Computed values

rVV10 run on rhombohedral Au2PSe [R-3m] (remark: doubtful: it includes the strain energy of another functional's geometry) finished: formation enthalpy = 0.2 eV/atom
PET-OMat-S (machine-learned potential) run on tetragonal LaCoSiP [P4/nmm] finished: formation enthalpy = -1.0 eV/atom